DFT results

a-HfO2 (6.7 OH/nm²), reaction O-H* + GaMe3 → O-GaMe2* + CH4 (GaMe3 = trimethylgallium) at a full inhibitor layer of butanethiol (bound by BuSH + OH* → C4H9S* + H2O; 3.3 per nm²), 1.19 nm² supercell by ωB97M-V//r2SCAN+rVV10 (remark: not checked against measurements; one patch of a glass that a learned potential made) → saddle-point energy relative to the isolated reactants 0.27 eV, activation energy from the adsorbed state 1.24 eV, inhibitor-induced shift in transition-state energy (inhibited minus uninhibited surface, each at its best site) 0.65 eV, energy of the adsorbed products relative to the separated reactants -1.02 eV, E(separated products) − E(separated reactants) -0.76 eV